Simulation summary

| compound | symmetry | case | theory | calculated band gap [eV] |
|---|---|---|---|---|
| Ga7AlTeSe7 | P3m1 | at 4 GPa | HSE06+D3 | 1.15 |